- ScZrSnC (space group P6̄m2): r2SCAN density of states within about 0.2 eV of the Fermi level 0.317 states/eV per atom
- Mg₂La₂Sb₂N (space group I4/mmm): LDA density of states within about 0.2 eV of the Fermi level 0.345 states/eV per atom
- beta-MoB (space group Cmcm), +1.2% biaxial strain in the (100) plane: HSE06 density of states within about 0.2 eV of the Fermi level 0.346 states/eV per atom, mean Fermi velocity 7.405 10⁵ m/s, energy relative to the unstrained cell 6.088 meV/atom, mean in-plane stress, positive in tension 7.865 GPa
- BaZnAuGa2 (space group Imm2): HSE06 density of states within about 0.2 eV of the Fermi level 0.387 states/eV per atom
- V₂PtC (space group R3m): LDA density of states within about 0.2 eV of the Fermi level 0.724 states/eV per atom, mean Fermi velocity 3.001 10⁵ m/s
- RhPt2Sn2 (space group P-3m1): r2SCAN density of states within about 0.2 eV of the Fermi level 0.525 states/eV per atom
- CuSc₂O (space group R3m), (0001)-plane biaxial strain: +1.5%: r2SCAN+rVV10 density of states within about 0.2 eV of the Fermi level 0.653 states/eV per atom, mean Fermi velocity 2.376 10⁵ m/s, energy relative to the unstrained cell 4.169 meV/atom, mean in-plane stress, positive in tension 2.961 GPa
- Sc₃Pb (space group P6₃/mmc): MVS density of states within about 0.2 eV of the Fermi level 1.556 states/eV per atom
- Nb₃CuN (space group Pm3̄m), using the Nb₃AuN cell parameters: PBEsol density of states within about 0.2 eV of the Fermi level 0.903 states/eV per atom, Drude plasma energy (mean over directions) 4.166 eV, resistivity times mean free path, ρλ (mean over directions) 9.045 10⁻¹⁶ Ω m²
- NbMoSe₃Te (space group P3m1), ε_biax = -3% in the (0001) plane, all other strains zero: r2SCAN density of states within about 0.2 eV of the Fermi level 0.524 states/eV per atom
- ZrInZn₂ (space group I4̄m2): rev-vdW-DF2 density of states within about 0.2 eV of the Fermi level 0.821 states/eV per atom, mean Fermi velocity 4.167 10⁵ m/s
- Sc₂TiO (space group Cmmm): PBEsol density of states within about 0.2 eV of the Fermi level 0.788 states/eV per atom, mean Fermi velocity 2.713 10⁵ m/s, Drude plasma energy (mean over directions) 3.422 eV, resistivity times mean free path, ρλ (mean over directions) 13.13 10⁻¹⁶ Ω m²